At the ωB97X-D3(BJ) level, the gas-phase ligand-exchange reaction Pt(acac)2 + SiCl$_{4}$ → Pt(acac)Cl + SiCl$_{3}$OC(CH$_{3}$)(CHC(CH$_{3}$)(O)) (acac: acetylacetonate) shows an entropy of the singlet transition state for step 2 of 2 relative to the separated reactants at 298 K and 1 bar of -178.2 J/(mol K) and a ΔZPVE (TS minus isolated reactants, singlet PES, step 2 of 2) of 1.7 kJ mol⁻¹. At the ωB97X-D3(BJ) level, the oxidative addition of HCl to Rh(hfac)(CO) in the gas phase, giving RhH(hfac)Cl(CO) (hfac: hexafluoroacetylacetonate) shows an entropy of the singlet transition state for step 2 of 2 relative to the separated reactants at 298 K and 1 bar of -146.2 J/(mol K) and a ΔZPVE (TS minus isolated reactants, singlet PES, step 2 of 2) of 1.3 kJ mol⁻¹.